{"compound": "SiCl3/Mo(110) adsorption system", "method": "rev-vdW-DF2", "remark": "some starts fell apart, so it may be short-lived", "shortest bond from adsorbate Cl to surface Mo [Å]": 2.58, "shortest bond from adsorbate Si to surface Mo [Å]": 2.44, "longest Cl-Si bond length within the adsorbate [Å]": 2.23}
{"compound": "atomic Cl adsorbed on Si-terminated tetragonal MoSi2(112) precovered with 19.4 Mo per nm²", "system": "1.24 nm² cell", "method": "rev-vdW-DF2", "remark": "the surface itself rearranges; the layer rearranges into a lower form than its reference", "shortest bond from adsorbate Cl to surface Mo [Å]": 2.43}